Calculated properties

At the r²SCAN level, Al2Ac (Imma, No. 74) shows a computed band gap of 0.00 eV.
At the r²SCAN level, the (112) surface of Li2CaMg4Al2N6 (P-1) (remark: may be polar) shows a surface energy γ of 1.39 J/m².